Computed values

[r2SCAN+rVV10] (100)-oriented cubic MoW₃ surface (space group Pm3̄n): vacuum work function = 4.6 eV